DFT results

Formula & Space group & Case & Functional & Remark & Result & lab value \\
\hline
B$_3$V$_3$N$_8$ & P$\bar{6}$ & - & GGA-PBEsol & doubtful & mean density of states in a window of roughly ±0.4 eV centred on E$_F$ 0.178 states/eV per atom & - \\
γ′-Fe$_4$C & - & FM state & revPBE & - & mean density of states in a window of roughly ±0.4 eV centred on E$_F$ 0.987 states/eV per atom; spin polarization near E$_F$ -50.13 %; maximum local spin moment 2.980 μ_B & - \\
V$_2$ZrH$_4$ & I4$_1$/a & - & GGA-PBEsol & - & mean density of states in a window of roughly ±0.4 eV centred on E$_F$ 0.516 states/eV per atom & - \\
Mo3ReS5Se3 & P3m1 & -1.2% uniaxial strain along [11-20] & optB88-vdW & - & mean density of states in a window of roughly ±0.4 eV centred on E$_F$ 0.266 states/eV per atom & - \\
ReW$_3$Se$_8$ & P$\bar{6}$m2 & - & r²SCAN & - & mean density of states in a window of roughly ±0.4 eV centred on E$_F$ 0.177 states/eV per atom; spin polarization near E$_F$ 57.81 %; maximum local spin moment 0.691 μ_B & - \\
MoP & P4/nmm & - & GGA-PBEsol & - & mean density of states in a window of roughly ±0.4 eV centred on E$_F$ 0.445 states/eV per atom; energy relative to the P63/mmc phase 145.1 meV/atom & - \\
GeS$_2$ & Pa$\bar{3}$ & - & PBE+D3(BJ) & - & mean density of states in a window of roughly ±0.4 eV centred on E$_F$ 0.399 states/eV per atom; G$_H$ 21.69 GPa; E$_{Hill}$ 59.92 GPa; energy relative to the I$\bar{4}$2d phase 325.5 meV/atom; ν$_H$ 0.382 & GeS2 (amorphous): shear modulus 8.9 GPa, Young's modulus 20 GPa \\
ordered Ta$_5$Ge$_{1.5}$Si$_{1.5}$ & Fmm2 & - & GGA-PBE & - & mean density of states in a window of roughly ±0.4 eV centred on E$_F$ 0.382 states/eV per atom & - \\
LiF$_2$ & Cmce & at the lattice parameters of AgF$_2$ & rVV10 & - & mean density of states in a window of roughly ±0.4 eV centred on E$_F$ 1.515 states/eV per atom; frequency of the highest optical mode at Γ in the computed cell 445.0 cm^-1 & - \\
NbV$_2$TiO$_8$ & Pm & uniaxial strain ∥ [001]: +3%, transverse dimensions constant & GGA-PBEsol & doubtful: a control may not isolate what it is meant to, or may not be quite as described & mean density of states in a window of roughly ±0.4 eV centred on E$_F$ 0.329 states/eV per atom; spin polarization near E$_F$ 49.48 %; maximum local spin moment 0.939 μ_B; energy difference ΔE with respect to the unstrained lattice 2.163 meV/atom; stress along the uniaxial loading direction (positive for tension) 1.626 GPa & - \\
Ru$_6$ZrGe$_3$Si$_3$ & P$\bar{6}$m2 & at the lattice parameters of ZrCo$_6$Ge$_3$Si$_3$ & GGA-PBEsol & - & mean density of states in a window of roughly ±0.4 eV centred on E$_F$ 0.752 states/eV per atom & - \\
W3MoGe3Si5 & P4mm & - & GGA-PBEsol & - & mean density of states in a window of roughly ±0.4 eV centred on E$_F$ 0.168 states/eV per atom & - \\